First-principles data

crystal; symmetry; method; result
orthorhombic Bi₂La₃Se; Immm, orthorhombic; r2SCAN; "rms electron velocity at the Fermi level 5.80 10⁵ m/s; plasma frequency for light polarized along a 2.88 eV; plasma frequency along the b axis 3.30 eV; plasma frequency for light polarized along c 3.08 eV"
orthorhombic Ga₃Mg₃Li; Cmcm, orthorhombic; r2SCAN; "rms electron velocity at the Fermi level 8.31 10⁵ m/s; plasma frequency for light polarized along a 4.93 eV; plasma frequency along the b axis 4.78 eV; plasma frequency for light polarized along c 6.61 eV"
Zr2Zn2Al; Cmmm; r2SCAN; "rms electron velocity at the Fermi level 3.97 10⁵ m/s; plasma frequency for light polarized along a 2.74 eV; plasma frequency along the b axis 2.83 eV; plasma frequency for light polarized along c 3.77 eV"
orthorhombic ZnSc₂S; Cmcm, orthorhombic; r2SCAN; "rms electron velocity at the Fermi level 3.72 10⁵ m/s; plasma frequency for light polarized along a 3.59 eV; plasma frequency along the b axis 2.71 eV; plasma frequency for light polarized along c 3.77 eV"
orthorhombic Ga₄NiY; Cmcm, orthorhombic; r2SCAN; "rms electron velocity at the Fermi level 7.00 10⁵ m/s; plasma frequency for light polarized along a 5.45 eV; plasma frequency along the b axis 3.59 eV; plasma frequency for light polarized along c 5.09 eV"
tetragonal Ga₃Rh₄Ta; I4/mmm, tetragonal; r2SCAN; "rms electron velocity at the Fermi level 3.60 10⁵ m/s; plasma frequency for light polarized along a 4.97 eV; plasma frequency along the b axis 4.97 eV; plasma frequency for light polarized along c 1.61 eV"
orthorhombic Ni₅Ge; Cmmm, orthorhombic; r2SCAN; "rms electron velocity at the Fermi level 3.10 10⁵ m/s; plasma frequency for light polarized along a 4.04 eV; plasma frequency along the b axis 4.17 eV; plasma frequency for light polarized along c 4.91 eV"
orthorhombic SnCuZr; Pnma, orthorhombic; r2SCAN; rms electron velocity at the Fermi level 4.33 10⁵ m/s
rhombohedral Ni₄MgSc₃; R-3m, rhombohedral; r2SCAN; "rms electron velocity at the Fermi level 5.24 10⁵ m/s; plasma frequency for light polarized along a 5.50 eV; plasma frequency along the b axis 5.50 eV; plasma frequency for light polarized along c 5.42 eV"
PuNi3-type Ir₃Y; -; r2SCAN; "rms electron velocity at the Fermi level 2.65 10⁵ m/s; plasma frequency for light polarized along a 2.96 eV; plasma frequency along the b axis 2.96 eV; plasma frequency for light polarized along c 3.35 eV"
monoclinic Zr₈C₃N₄; C2/m, monoclinic; r2SCAN; "rms electron velocity at the Fermi level 6.08 10⁵ m/s; plasma frequency for light polarized along a 3.72 eV; plasma frequency along the b axis 3.57 eV; plasma frequency for light polarized along c 3.47 eV"
Chevrel phase Mo₆LiSe₈; -; r2SCAN; "rms electron velocity at the Fermi level 1.51 10⁵ m/s; plasma frequency for light polarized along a 1.39 eV; plasma frequency along the b axis 1.39 eV; plasma frequency for light polarized along c 1.16 eV"
monoclinic GaSc₂Si; P2₁/m, monoclinic; r2SCAN; "rms electron velocity at the Fermi level 3.85 10⁵ m/s; plasma frequency for light polarized along a 2.83 eV; plasma frequency along the b axis 5.06 eV; plasma frequency for light polarized along c 2.41 eV"
orthorhombic CaSb₃O₇; Pnma, orthorhombic; r2SCAN; "rms electron velocity at the Fermi level 2.22 10⁵ m/s; plasma frequency for light polarized along a 0.64 eV; plasma frequency along the b axis 2.06 eV; plasma frequency for light polarized along c 1.27 eV"
orthorhombic In₃Sr₄Ge; Amm2, orthorhombic; r2SCAN; "rms electron velocity at the Fermi level 2.05 10⁵ m/s; plasma frequency for light polarized along a 0.28 eV; plasma frequency along the b axis 0.67 eV; plasma frequency for light polarized along c 0.47 eV"
ZrS; P4/nmm; r2SCAN; rms electron velocity at the Fermi level 6.13 10⁵ m/s
θ-Ni₂Si; P6₃/mmc, hexagonal; r2SCAN; "rms electron velocity at the Fermi level 4.65 10⁵ m/s; plasma frequency for light polarized along a 5.87 eV; plasma frequency along the b axis 5.87 eV; plasma frequency for light polarized along c 4.58 eV"
monoclinic Nb₅Sr₄O₁₅; C2/m, monoclinic; r2SCAN; "rms electron velocity at the Fermi level 5.84 10⁵ m/s; plasma frequency for light polarized along a 3.66 eV; plasma frequency along the b axis 3.73 eV; plasma frequency for light polarized along c 3.65 eV"
orthorhombic HfSc; Pmma, orthorhombic; r2SCAN; "rms electron velocity at the Fermi level 2.54 10⁵ m/s; plasma frequency for light polarized along a 3.07 eV; plasma frequency along the b axis 3.15 eV; plasma frequency for light polarized along c 2.91 eV"
rhombohedral Pd₃Se₂; R32, rhombohedral; r2SCAN; "rms electron velocity at the Fermi level 4.77 10⁵ m/s; plasma frequency for light polarized along a 3.39 eV; plasma frequency along the b axis 3.39 eV; plasma frequency for light polarized along c 3.49 eV"
tetragonal AgZrSc₂; P4/mmm, tetragonal; r2SCAN; "rms electron velocity at the Fermi level 3.64 10⁵ m/s; plasma frequency for light polarized along a 4.23 eV; plasma frequency along the b axis 4.23 eV; plasma frequency for light polarized along c 3.36 eV"
orthorhombic Nb₃ScC₄; Cmmm, orthorhombic; r2SCAN; "rms electron velocity at the Fermi level 6.33 10⁵ m/s; plasma frequency for light polarized along a 5.26 eV; plasma frequency along the b axis 5.27 eV; plasma frequency for light polarized along c 4.84 eV"
CaRhIn4; Pmma; r2SCAN; "rms electron velocity at the Fermi level 7.74 10⁵ m/s; plasma frequency for light polarized along a 3.06 eV; plasma frequency along the b axis 4.44 eV; plasma frequency for light polarized along c 3.35 eV"
YPt2Si; Pnma; r2SCAN; "rms electron velocity at the Fermi level 3.72 10⁵ m/s; plasma frequency for light polarized along a 2.29 eV; plasma frequency along the b axis 3.07 eV; plasma frequency for light polarized along c 2.99 eV"
tetragonal GaTa₂Sb₃; P-4m2, tetragonal; r2SCAN; "rms electron velocity at the Fermi level 3.20 10⁵ m/s; plasma frequency for light polarized along a 2.13 eV; plasma frequency along the b axis 2.13 eV; plasma frequency for light polarized along c 1.75 eV"
Heusler SnHfPd₂; -; r2SCAN; rms electron velocity at the Fermi level 6.03 10⁵ m/s
V2MoRe; Fm-3m; r2SCAN; "rms electron velocity at the Fermi level 7.60 10⁵ m/s; plasma frequency for light polarized along a 7.04 eV; plasma frequency along the b axis 7.04 eV; plasma frequency for light polarized along c 7.04 eV"
V5Ga2C3; R-3m; r2SCAN; "rms electron velocity at the Fermi level 3.24 10⁵ m/s; plasma frequency for light polarized along a 4.17 eV; plasma frequency along the b axis 4.17 eV; plasma frequency for light polarized along c 1.40 eV"
cubic Mo₃Ta; Pm-3n, cubic; r2SCAN; "rms electron velocity at the Fermi level 3.60 10⁵ m/s; plasma frequency for light polarized along a 3.92 eV; plasma frequency along the b axis 3.92 eV; plasma frequency for light polarized along c 3.92 eV"
orthorhombic SnTi₂Hf; Cmcm, orthorhombic; r2SCAN; "rms electron velocity at the Fermi level 2.19 10⁵ m/s; plasma frequency for light polarized along a 1.81 eV; plasma frequency along the b axis 1.63 eV; plasma frequency for light polarized along c 1.14 eV"
Hf5N2; C2/c; r2SCAN; "rms electron velocity at the Fermi level 2.31 10⁵ m/s; plasma frequency for light polarized along a 2.33 eV; plasma frequency along the b axis 2.12 eV; plasma frequency for light polarized along c 2.19 eV"
orthorhombic SnRh₂Sb; Pmc2₁, orthorhombic; r2SCAN; rms electron velocity at the Fermi level 7.16 10⁵ m/s